Q: What does r²SCAN+rVV10 give for CO on an a-HfO2 slab with a surface density of 6.7 F per nm² (adsorbed as the whole molecule, 0.84 per square nanometre) (remark: one small patch, and a learned potential made the glass; the surface is metastable, as it has a lower form)?
A: The closest bonding distance of adsorbate C to surface Hf is 2.54 Å and the largest-magnitude change in C-O bond length on adsorption (signed) is -0.007 Å.